Within DFT (PBEsol), rhombohedral Ta5W2 (0001) in R-3m (t_film = 19.5 Å) is found to have a work function φ of 3.78 eV.
The (010) surface of Pd5Au in C2/m (16.6 Å film) was studied in HSE12s, where its work function φ equals 4.76 eV.